Calculated properties

Sc3In2AlN6 in Amm2
functional: GGA-PBEsol
formation energy per atom: -1.09 eV per atom

GaP in P42/mnm
functional: GGA-PBEsol
formation energy per atom: -0.32 eV per atom
experiment: GaP (zincblende, F-43m): formation enthalpy -100.2 kJ/mol (298 K)

tetragonal CaB2C2 in I4/mcm
functional: LDA
remark: doubtful: it includes the strain energy of another functional's geometry
formation energy per atom: -0.38 eV per atom

monoclinic In5GaAl4P6Sb4 in Cm
functional: GGA-PBEsol
formation energy per atom: -0.16 eV per atom

monoclinic HfZrTi2S4Se4 in C2/m
functional: rev-vdW-DF2
formation energy per atom: -1.43 eV per atom

Na2HfI6 in R-3
functional: rev-vdW-DF2
formation energy per atom: -1.37 eV per atom

orthorhombic RbKMgSnTe4 in I222
functional: HSE
formation energy per atom: -0.87 eV per atom

orthorhombic InGa2Sb3 in Cmc21
functional: GGA-PBEsol
formation energy per atom: -0.09 eV per atom

orthorhombic Re6Fe6Al3Ga in Fmm2
functional: r²SCAN
formation energy per atom: 0.00 eV per atom

hexagonal Hf6NiSe2 in P-62m
functional: PET-OMat-S (machine-learned potential)
formation energy per atom: -0.57 eV per atom

Ba2Cu2Cr2TeS5 in Pm
functional: r²SCAN
formation energy per atom: -1.22 eV per atom

cubic TiAuAl in F-43m
functional: GGA-PBEsol
formation energy per atom: -0.46 eV per atom